Computed values

Compound, Space group, Case, Functional, Remark, ΔE_sub [eV]
MnAu3Cu4, Pmma, "Fe_Mn, 1/4 substitution", PET-OMat-S (machine-learned potential), -, 0.56
wurtzite BeO, -, "Si_Be, 1/24 substitution", DFT-r2SCAN, -, 7.58
Sr2SnO4, P42/ncm, "Re substituting for Sn, 1 in 4", DFT-PBEsol, -, 1.60
TiSi2C3, Imm2, "Ga_Si, 1/10 substitution", DFT-PBEsol, doubtful: the cell isn't fully relaxed, 2.40
Hf2ZrSnSe8, P2/m, "Sb substituting for Se (site 3 of 4), 1 in 16", rev-vdW-DF2, -, 1.35
ordered Si0.5Ge0.1875Sn0.3125, P1, "Pb_Si (site 5 of 8), 1/16 substitution", DFT (LDA), doubtful: it includes the strain energy of another functional's geometry, 1.01
SrCu2O3, Cmmm, "N_O (3-fold site), 1/18 substitution", SevenNet-0 (machine-learned potential), -, 3.34
Pb4Sn2S5Se, Pm, "As substituting for S (site 1 of 5), 1 in 20", DFT-HSE06, doubtful: it includes the strain energy of another functional's geometry, 1.56
ZrS3, P21/m, "I_S (site 2 of 3), 1/24 substitution", HSE06+D3(BJ), doubtful: it includes the strain energy of another functional's geometry, 0.88
La4Ag3Sn, I4/mmm, "Al_Sn, 1/4 substitution", DFT-HSE06, -, 1.01
rock-salt SnSe, Fm-3m, "Li substituting for Sn, 1 in 16", DFT-HSE06, doubtful: it includes the strain energy of another functional's geometry, -1.39
BaHf4S8, R-3m, "N_S (site 2 of 2), 1/16 substitution", DFT-PBEsol, -, 0.14
Ca2PdIn, P4/mmm, "Pb_In, 1/8 substitution", vdW-DF-cx, doubtful: it includes the strain energy of another functional's geometry, -0.16
Ruddlesden-Popper Ba2ZrO4, I4/mmm, "Lu substituting for Ba, 1 in 10", DFT-PBEsol, -, 0.95
Pt3B, P2221, "Ga_B, 1/8 substitution", SevenNet-0 (machine-learned potential), -, -0.10
In2S3, R-3c, "Bi substituting for In, 1 in 16", DFT-PBEsol, -, 0.81
Sc3NiGa2Al3, P31m, "Cu_Ga, 1/6 substitution", BLYP, doubtful: it includes the strain energy of another functional's geometry, 0.41
Zr6PdSn2, P31m, "In_Sn, 1/6 substitution", PET-OMat-S (machine-learned potential), -, 0.84
D022 VAl3, -, "Ge_V, 1/9 substitution", PET-OMat-S (machine-learned potential), -, 2.51
MgHg3ZnTe5, Cm, "Se_Te (site 3 of 5), 1/15 substitution", r2SCAN+D3(BJ)-ATM+SOC, doubtful: it includes the strain energy of another functional's geometry, -0.10
CaRh6Ge3Sb, P-6m2, "Si_Ge, 1/9 substitution", DFT-r2SCAN, -, -0.51
GaB2P3, P3m1, "Mg substituting for Ga (site 1 of 2), 1 in 8", DFT-r2SCAN, -, 0.17
AlB2-type ZrB2, -, "Ce_Zr, 1/8 substitution", DFT-r2SCAN, -, 2.70
In5AlAs2Sb4, P1, "Te_Sb (site 2 of 4), 1/12 substitution", DFT-HSE06, doubtful: it includes the strain energy of another functional's geometry, 0.23
Mg2Ta2Ir3, R-3m, "Pt_Ir (11-fold site), 1/12 substitution", DFT-r2SCAN, -, -0.11
Ge2SnF8, C2/m, "O_F (site 3 of 3), 1/24 substitution", DFT-HSE06, doubtful: it includes the strain energy of another functional's geometry, 2.48
Hf2S, P63/mmc, "Au_Hf, 1/16 substitution", PET-OMat-S (machine-learned potential), -, 1.07
ZrTa2Si2, P4/mbm, "W_Zr, 1/6 substitution", DFT-r2SCAN, -, 1.64
Al6P5As, C222, "Hg_Al (next to 1 As and 3 P), 1/24 substitution", DFT-r2SCAN, -, 2.80
SiSe2, P21/c, "Cr_Si (site 1 of 2), 1/8 substitution", r2SCAN+D3(BJ), -, 0.66
dolerophanite (Cu2SO5), -, "N_O (site 3 of 4), 1/20 substitution", DFT-r2SCAN, -, 4.55
Ta2Pd3, I4/mmm, "W_Ta, 1/10 substitution", DFT-r2SCAN, -, 0.70